Calculated properties

Formula, Symmetry, System, Theory, Remark, ¹⁷O quadrupole coupling constant [MHz]
monoclinic HfO₂, #14, "Nb_Hf, charge 0, spin 1/2, about C1 symmetry, nucleus: O with 1 Nb at 2.00 Å and 2 Hf at 2.07 to 2.13 Å, 2.0 Å from the atom with the most spin", DD-PBE0 on HSE06 geometries, "the sign means little, as η is near 1", 1.43